Calculated properties

PBEsol ΔSCF on r²SCAN+rVV10 geometries predicts that a surface Zn atom (bonded to 3 O, and to O of the adsorbate; 1.3 Å below the adsorbate-free surface's top heavy atom) beside adsorbed atomic O on hydroxylated wurtzite ZnO(0001), with 5.6 bridging OH per nm² (coverage 0.92 per nm²) (remark: the slab has an unscreened polarization field; the slab's own field lowers the top's lines by roughly 0.2 eV against the substrate's; a bond of the surface opens) has a core-level Zn 2p3/2 binding-energy shift (relative to the substrate's own line) of 0.33 eV.